Simulation summary

| Compound | Space group | Theory | Result |
|---|---|---|---|
| MnP2S8 | P-1 | r²SCAN+rVV10 | effective mass of holes at 23° to the bc-plane normal 1.2 m₀; hole mass 20° off [10−1] 1.6 m₀; hole effective mass mh* at 12° from [010] 7.2 m₀ |
| FrCuMnF6 | P-1 | r²SCAN+U | hole mass 9° off [10−1] 11 m₀; effective hole mass at 16 degrees from the direction perpendicular to the a–c plane 40 m₀; hole mass 19° off [101] 48 m₀ |
| TaSe4Cl6 | P-1 | r²SCAN+rVV10 | effective hole mass at 16 degrees from the direction perpendicular to the a–c plane 4.6 m₀; hole mass 15° off [11−1] 6.5 m₀; hole effective mass at 12° from the c axis 9.9 m₀ |
| CoV3O8 | P1 | r²SCAN+U | m* of holes at 4° from the a-axis 1.9 m₀; hole effective mass mh* at 21° from [010] 21 m₀ |
| Mn(SO4)2 | P-1 | r²SCAN+U+rVV10 | hole mass 8° off [101] 3.6 m₀; effective hole mass at 17 degrees from the direction perpendicular to the a–c plane 4.6 m₀; hole mass 9° off [11−1] 21 m₀ |
| CaMn2AsO4 | C2 | r²SCAN+U | m* of holes at 7° from the a-axis 0.87 m₀; hole effective mass along the b axis 1.7 m₀; mh* (7° from c*) 2.5 m₀ |
| SrTiOsO6 | C2 | r2SCAN meta-GGA | hole effective mass along the b axis 14 m₀; hole effective mass at 5° from the c axis 23 m₀ |
| NbI3 | C2/c | r²SCAN+rVV10 | hole eff. mass (c direction) 0.32 m₀; hole effective mass along the b axis 3.0 m₀; a-axis hole effective mass 11 m₀ |
| NaMnIBr2 | P21/m | r²SCAN+U+rVV10 | hole effective mass along the b axis 0.37 m₀ |
| Cs6Br3Cl2 | C2/m | r²SCAN+rVV10 | effective mass of holes at 17° to the bc-plane normal 2.1 m₀; hole effective mass at 17° from the c axis 3.1 m₀; hole effective mass along the b axis 3.6 m₀ |
| Tl2CrSnBr6 | P-1 | r²SCAN+U+rVV10 | hole mass 25° off [11−1] 0.87 m₀; hole effective mass mh* at 4° from [010] 1.7 m₀; hole mass 17° off [1−11] 21 m₀ |
| Fr2CuF8 | I4/mmm | r2SCAN meta-GGA | hole eff. mass (c direction) 7.7 m₀ |